[r2SCAN] cubic ruthenium ditelluride: Frohlich coupling (hole) = 0.32, Frohlich coupling (electron) = 0.17
[r2SCAN+U+rVV10] NiRe2O8 (space group C2/m): mean on site force constant (Ni) = 194 N/m, mean on site force constant (Re) = 1267 N/m, mean on site force constant (O) = 326 N/m